First-principles data

At the PBE0@PBE level, the (11-20) face of Mg2CdZnO4 in P3m1, no. 156 (4.9 Å film) shows an ionisation energy of 7.25 eV.
At the HSEsol level, Ge2SbGaSe5 in P3m1, no. 156 shows a computed Eg of 0.48 eV.